formula  space group  system  functional  result
Co2Ni3Si10  Immm  +0.75% shear strain between [100] and [001]  SevenNet-l3i5 (machine-learned potential)  energy relative to the unstrained cell 0.044 meV/atom; shear stress 0.143 GPa
tetragonal bismuth(III) oxychloride  -  ε_[110] = +4.5%, uniaxial  PBE+D3(BJ)  energy relative to the unstrained cell 13.95 meV/atom; uniaxial stress, positive in tension 5.271 GPa
copper(II) sulphide (CuS)  P4_2/mmc, #131  ε_[110] = +3%, uniaxial  MACE-MPA-0 (machine-learned potential)  energy relative to the unstrained cell 1.027 meV/atom; uniaxial stress, positive in tension 0.625 GPa
CuPt7  Fm-3m  -0.5% uniaxial strain along [110]  PET-OMAD-S (machine-learned potential)  energy relative to the unstrained cell 0.219 meV/atom; uniaxial stress, positive in tension -1.016 GPa